| Crystal | Space group | Case | Theory | Remark | Result |
|---|---|---|---|---|---|
| CH3N* → CH2N* + H* on Al/Ru-terminated RuAl(110) | - | - | RPBE//rev-vdW-DF2 | not checked against measurements | reaction energy (each species adsorbed separately) -0.12 eV |
| gas-phase conversion of HfH(CH3O)3 to HfH2(CH3O)2 via protonolysis by H2 with release of CH3OH | - | - | ωB97M-V//ωB97X-D3(BJ) | - | Eckart tunneling factor at the highest transition state (100 °C) 1; Eckart tunneling factor at the highest transition state (200 °C) 1; Eckart tunneling factor at the highest transition state (300 °C) 1; Eckart tunneling factor at the highest transition state (400 °C) 1 |
| splitting of surface-bound HCHO into surface-bound CH2 and one oxygen adatom on iridium (111) precovered with methylcyclopentadienyl at an areal density of 1.9 nm⁻² | - | A = 1.61 nm² | rev-vdW-DF2 | - | C-O distance in the transition state (breaking bond) 2.18 Å; magnitude of the transition state's imaginary frequency (rigid slab) 344 cm-1; net Bader charge on the adsorbate in the transition state -0.80 e; zero-point correction to the forward barrier -0.06 eV |
| the reaction Al(CH3CH(CH2)CH3)I* → AlI* + CH3CH(CH2)CH3* on Al-terminated D023-ZrAl3(110) | - | - | RPBE//rev-vdW-DF2 | - | activation barrier from the adsorbed reactant 0.52 eV |
| MoI4 adsorbed on Si-terminated Mo3Si(110) precovered with 5.9 I per nm² | - | 1.35 nm² cell | rev-vdW-DF2 | - | longest Mo-I bond length within the adsorbate 2.59 Å |
| HfN(100) + 2.5 F/nm² (adsorbed on the bare surface) | - | reaction 1/2 F2(g) → F(surface), cell area 0.81 nm² | r²SCAN+rVV10 | not checked against measurements | mean reaction energy (from zero up to this coverage) -5.53 eV; mean reaction energy (from 1.2 per nm² up to this coverage) -5.49 eV |
| gas-phase conversion of Si(CH3)(NH2)3 to Si(NH2)4 via protonolysis by NH3 with release of CH4 | - | - | ωB97M-V//ωB97X-D3(BJ) | - | reaction enthalpy at 298 K -72.8 kJ/mol; Gibbs energy of reaction at 100 °C and 1 bar -61.3 kJ/mol; Gibbs energy of reaction at 200 °C and 1 bar -58.3 kJ/mol; Gibbs energy of reaction at 300 °C and 1 bar -55.3 kJ/mol; Gibbs energy of reaction at 400 °C and 1 bar -52.2 kJ/mol |
| ferroelectric o-phase (Pca21) Hf0.5Zr0.5O2 (001) layer between two grounded Ta-terminated TaN (111) contacts | - | 8 cation planes thick, ordered alloy, rock-salt TaN strained to fit the film, abrupt single-domain model, polarization counted from cubic fluorite, with 1/2 O removed and 1/2 F added for each outermost cation at its top interface, polarized toward the top interface, planes counted from the interface that the polarization points away from | r²SCAN+rVV10 | not checked against measurements; an electrode reconstructed | density of states at the Fermi level in cation plane 7 0.0058 per eV per cation; density of states at the Fermi level in cation plane 8 0.13 per eV per cation |
| amorphous Ga-Zn mixed oxide with a molar Ga-to-Zn ratio of 1:1 | - | O atom (neighbours Ga at 1.83 Å (which has 4 O), Zn at 1.91 Å (4 O), Zn at 1.94 Å (3 O); 3.03 Å from the defect) at an O vacancy (charge 0; the missing O was bonded to 1 Ga and 2 Zn; nearest metals Ga at 1.5 Å, Zn at 1.6 Å, Zn at 1.8 Å, Zn at 2.9 Å and Zn at 3.8 Å), 1 eV broadening, energies calibrated against the measured ZnO peak | r²SCAN with half a core hole | such values missed their lab check; a learned potential made the glass | onset of the O K-edge absorption (where the cross-section reaches 0.25 Mb) 531.99 eV; centroid of the O K-edge absorption (over 528 to 548 eV) 538.87 eV; peak energy of the O K-edge absorption (1st of 2 peaks) 536.5 eV; peak energy of the O K-edge absorption (2nd of 2 peaks) 539.8 eV |
| amorphous In-Ga-Zn-O (In:Ga:Zn = 3:2:1) | - | O atom (bonded to 3 Ga; 3.56 Å from the defect) at an O vacancy (charge 0; the missing O was bonded to 3 In; nearest metals In at 1.7 Å, In at 2.0 Å, In at 2.3 Å, Ga at 3.0 Å and Ga at 3.5 Å) | HSE06 on r²SCAN geometries | such values missed their lab check; a learned potential made the glass | quadrupole coupling C_Q of ¹⁷O 5.68 MHz |
| initially bare rutile SnO2(110) surface at HBr coverage of 2.3 nm⁻² | - | removal of one surface atom as H2O(g), cell area 1.29 nm² | HSE06//r²SCAN+rVV10 | not checked against measurements; an upper bound; sensitive to the slab's thickness | removal energy (at the easiest site found, with any ligands taken from the surface) 3.42 eV |
| tetragonal tin (Sn) | I41/amd, no. 141 | β-Sn-type lattice, uniaxial tension in the [100] direction, transverse and shear stresses relaxed | r2SCAN | - | true tensile stress (at 1% tensile strain) 0.52 GPa; true tensile stress (at 2.5% tensile strain) 1.43 GPa; true tensile stress (at 3.8% tensile strain) 2.16 GPa; true tensile stress (at 4.4% tensile strain) 2.49 GPa; true tensile stress (at 4.7% tensile strain) 2.51 GPa |
| transition state for protolytic elimination of HCl from HfCl4 + CH3C(O)OH to form Hf(CH3C(O)O)Cl3 in the gas phase | - | singlet-state reaction | ωB97X-D3(BJ) | - | magnitude of the imaginary frequency 669 cm-1; total Hirshfeld charge on the first reactant's atoms -0.10 e |
| W substituting for Si at the coincidence interface of C54 TiSi2(001) with Ru(0001) | - | 0.79 nm²/solute atom, surface cells 1:3, twist θ = 29.9°, ε(Ru) = 2% and 1.4%, a < b < c | r2SCAN | this method missed its lab check; an idealized interface, with no sites tried inside the Ru; the conductor would break within itself first | Rice-Wang change in the work of separation per solute atom (negative if embrittling) (solute on the TiSi2 fracture surface) -0.81 eV; change in the work of separation per area (solute on the TiSi2 fracture surface) -0.17 J/m² |
| baddeleyite (zirconium dioxide) | - | Ca substituting for Zr adjacent to interstitial H, charge 0, spin 1/2, about C1 symmetry, nucleus: H with 1 O at 0.98 Å, 1 Ca at 2.21 Å and 1 Zr at 2.45 Å, part of the defect, 3.01 Å from the atom with the most spin | r²SCAN on HSE06 geometries | this charge is never the stable one | isotropic ¹H hyperfine coupling a -0.69 MHz; axial ¹H hyperfine coupling b (A∥ = a + 2b) 1.94 MHz; net spin on the atom (in its Voronoi cell) 0.000 electrons |
| amorphous Ga-Zn mixed oxide with a molar Ga-to-Zn ratio of 5:1 | - | Ga atom (neighbours O at 1.87, 1.88, 1.98, 1.98 and 1.99 Å; nearest metal Ga at 2.73 Å), melt-quench model no. 5, without defects | LAK ΔSCF on r²SCAN geometries | not checked against measurements; a learned potential made the glass | core-level Ga 2p binding-energy shift (relative to its element's mean in the defect-free film) -0.05 eV |